HSE06 on r²SCAN geometries run on amorphous InGaZnO4 of low density (5.53 g/cm³), O atom (bonded to 2 In and 1 Zn; 3.89 Å from the defect) at an O vacancy (charge +2; the missing O was bonded to 2 In and 1 Ga; nearest metals In at 2.2 Å, Ga at 2.3 Å, In at 2.4 Å, In at 3.3 Å and Ga at 3.6 Å) (remark: such values missed their lab check; a learned potential made the glass; the sign means little, as η is near 1) finished: quadrupole coupling C_Q of ¹⁷O = -3.16 MHz